DFT results

- SrFeSn2Ge (strontium iron tin germanide) (I4mm): PET-OMat-S (machine-learned potential) (remark: without LO-TO splitting) highest Γ-point phonon frequency 293 1/cm